crystal  space group  theory  density [g/cm³]  energy above competing phases [meV/atom]  cohesive energy [eV/atom]
ZrTeO5  P21/c  DFT (r2SCAN)  5.80  41  5.29